First-principles data

[r²SCAN] SrAl4O7 (C2/c), Pb substituting for Al (site 1 of 2), 1 in 16: calculated widest band gap in the vicinity of the Fermi level = 2.632 eV, calculated gap between the highest occupied and lowest unoccupied levels = 0.843 eV; vs lab value: SrAl4O7 (C2/c): optical gap 5.11 eV (powder, doped with 15% Dy3+, combustion synthesis, UV absorption)
[RS-DDH] magnesium cadmium zinc selenide MgCd2Zn3Se6 (Cm), neutral O in an interstitial position, 36-atom supercell: calculated widest band gap in the vicinity of the Fermi level = 2.365 eV, calculated gap between the highest occupied and lowest unoccupied levels = 2.365 eV